Simulation summary

Compound & Symmetry & Case & Theory & Remark & Surface energy per unit area [J/m2] \\
\hline
Ce-Ru-Sn compound CeRuSn & C2/m & (010) facet, 9.5 Å film & r2SCAN+rVV10 & - & 1.42 \\
Lu-Pd-Al compound LuPdAl & P6̄2m & (101̄0) facet, 18.6 Å film & DFT-PBEsol & - & 1.73 \\
nickel tungsten phosphide (NiWP₂) & P6₃/mmc & (101̄0) facet, 8.6 Å film & r2SCAN+rVV10 & - & 2.19 \\
Zr-Cu-Ga compound ZrCu₂Ga & P6₃/mmc & (101̄0) facet, 10.8 Å film & SG4 & doubtful: it includes the strain energy of another functional's geometry & 2.32 \\
Mo-Al compound MoAl & Fd3̄m & (110) facet, 4.4 Å film & DFT-PBEsol & - & 2.29 \\
strontium lanthanum platinum arsenide (SrLaPt₂As₂) & P3̄m1 & (112̄0) facet, 4.3 Å film & r2SCAN+SOC & doubtful: it includes the strain energy of another functional's geometry & 0.99 \\
Ag-Cu compound AgCu₂ & I4/mmm & (110) facet, 9.6 Å film & r2SCAN+SOC & doubtful: it includes the strain energy of another functional's geometry & 1.32 \\
Ag-Cu compound Ag₅Cu & Amm2 & (010) facet, 8.4 Å film & HSE12 & doubtful: it includes the strain energy of another functional's geometry & 0.93 \\